DFT results

Task: estimate the r2SCAN meta-GGA result for hexagonal La3RhIr2Sn3 [P-62m].
Answer: electric field gradient Vzz at Sn -11.3 ×10²¹ V/m² and quadrupole asymmetry parameter for tin 0.41

Task: estimate the r2SCAN meta-GGA result for rhombohedral Mg4Pd3As [R-3m].
Answer: electric field gradient Vzz at As 2.79 ×10²¹ V/m², quadrupole asymmetry parameter for arsenic 0.00, magnitude of CQ(As) 21.0 MHz and highest As NQR frequency 10.5 MHz

Task: estimate the r2SCAN+U result for PbScPuO6 [P-31c].
Answer: electric field gradient Vzz at Pb -4.85 ×10²¹ V/m², quadrupole asymmetry parameter for lead 0.01, electric field gradient Vzz at Sc 1.87 ×10²¹ V/m², quadrupole asymmetry parameter for scandium 0.00, magnitude of CQ(Sc) 9.96 MHz and highest Sc NQR frequency 2.13 MHz

Q: What does r2SCAN+rVV10 give for hexagonal FrRbSe2 [P-62m]?
A: The electric field gradient Vzz at Fr is -3.79 ×10²¹ V/m², the quadrupole asymmetry parameter for francium is 0.05, the electric field gradient Vzz at Rb is -0.77 ×10²¹ V/m², the quadrupole asymmetry parameter for rubidium is 0.67, the magnitude of CQ(Rb) is 2.48 MHz and the highest Rb NQR frequency is 1.33 MHz.

Q: What does r2SCAN+rVV10 give for hexagonal Ag2Bi2Al2S3Cl8 [P-62c]?
A: The electric field gradient Vzz at Bi is -37.5 ×10²¹ V/m², the quadrupole asymmetry parameter for bismuth is 0.00, the magnitude of CQ(Bi) is 382 MHz, the highest Bi NQR frequency is 63.7 MHz, the electric field gradient Vzz at Al is -1.11 ×10²¹ V/m² and the quadrupole asymmetry parameter for aluminum is 0.00.

Task: estimate the r2SCAN+U result for monoclinic NaNpP2O7 [C2].
Answer: electric field gradient Vzz at Na 1.40 ×10²¹ V/m², quadrupole asymmetry parameter for sodium 0.17, magnitude of CQ(Na) 3.51 MHz, highest Na NQR frequency 1.77 MHz, electric field gradient Vzz at P 6.06 ×10²¹ V/m² and quadrupole asymmetry parameter for phosphorus 0.08

Q: What does r2SCAN meta-GGA give for rhombohedral SrPd6Ga12 [R-3m]?
A: The electric field gradient Vzz at Sr is -3.00 ×10²¹ V/m², the quadrupole asymmetry parameter for strontium is 0.00, the magnitude of CQ(Sr) is 22.1 MHz, the highest Sr NQR frequency is 3.68 MHz, the electric field gradient Vzz at Pd is 0.95 ×10²¹ V/m² and the quadrupole asymmetry parameter for palladium is 0.62.

Task: estimate the r2SCAN meta-GGA result for tetragonal LaTiPt2Al [I-4m2].
Answer: electric field gradient Vzz at La 10.7 ×10²¹ V/m², quadrupole asymmetry parameter for lanthanum 0.00, magnitude of CQ(La) 53.4 MHz, highest La NQR frequency 11.4 MHz, electric field gradient Vzz at Ti 2.30 ×10²¹ V/m² and quadrupole asymmetry parameter for titanium 0.00

Task: estimate the r2SCAN+rVV10 result for monoclinic K6Br2Cl3F [C2/m].
Answer: electric field gradient Vzz at Br 1.58 ×10²¹ V/m², quadrupole asymmetry parameter for bromine 0.03, magnitude of CQ(Br) 11.8 MHz, highest Br NQR frequency 5.91 MHz, electric field gradient Vzz at F 0.61 ×10²¹ V/m² and quadrupole asymmetry parameter for fluorine 0.95

Q: What does r2SCAN+rVV10 give for monoclinic Rb2CdSbH [P2_1/m]?
A: The electric field gradient Vzz at Cd is 27.1 ×10²¹ V/m², the quadrupole asymmetry parameter for cadmium is 0.01, the electric field gradient Vzz at Sb is 14.2 ×10²¹ V/m², the quadrupole asymmetry parameter for antimony is 0.79, the magnitude of CQ(Sb) is 187 MHz and the highest Sb NQR frequency is 51.1 MHz.

Task: estimate the r2SCAN meta-GGA result for scheelite-type calcium selenate.
Answer: electric field gradient Vzz at Ca -0.104 ×10²¹ V/m², quadrupole asymmetry parameter for calcium 0.00, magnitude of CQ(Ca) 0.103 MHz, highest Ca NQR frequency 0.022 MHz, electric field gradient Vzz at Se 1.76 ×10²¹ V/m² and quadrupole asymmetry parameter for selenium 0.00

Task: estimate the r2SCAN meta-GGA result for monoclinic Mg2Au5 [C2/c].
Answer: electric field gradient Vzz at Mg 0.22 ×10²¹ V/m², quadrupole asymmetry parameter for magnesium 0.91, magnitude of CQ(Mg) 1.06 MHz and highest Mg NQR frequency 0.285 MHz